| crystal | symmetry | case | theory | result | lab value |
|---|---|---|---|---|---|
| Ni2AgSn | P63/mmc | - | PET-OMat-S (machine-learned potential) | E_f 0.0 eV per atom | - |
| Cu4TiSe4 | I-42m | - | PET-OMat-S (machine-learned potential) | V/N 20 A^3/atom | - |
| BeCdGe2As4 | I-4 | +2% uniaxial deformation along [001] | DFT-r2SCAN | lowest zone-centre optic mode frequency (negative when imaginary) 71.60 1/cm | - |
| 2H-aluminum nitride | - | shear strain of +1.5% between the [0001] and [1-100] directions | MN12-L | calculated direct gap E_g,dir 5.285 eV | unstrained AlN (2H, P63mc): band gap 6.2 eV (direct) |